First-principles data

monoclinic ZrO₂, Ta–La defect pair (TaZr–LaZr), charge -1, spin 1/2, about C1 symmetry, nucleus: Zr with 7 O at 2.02 to 2.29 Å, 3.96 Å from the atom with the most spin by HSE (remark: hardly checked against measurements for such a metal; the isotropic part is numerically unsure by about 3 MHz; the isotropic part lacks core polarization) → principal ⁹¹Zr hyperfine value (smallest in size) 3.00 MHz, principal ⁹¹Zr hyperfine value (middle in size) 4.28 MHz, principal ⁹¹Zr hyperfine value (largest in size) 6.25 MHz